Simulation summary

Q: What does r²SCAN give for MgTi4C2S (P63/mmc)?
A: The density is 4.04 g/cm³, the energy above competing phases is 20 meV/atom, the cohesive energy is 5.81 eV/atom and the states at Fermi level is 0.46 per eV per atom.

Q: What does HSE give for cubic caesium hexachloroplumbate(IV) (Fm$\bar{3}$m, no. 225)?
A: The calculated band gap is 2.4 eV.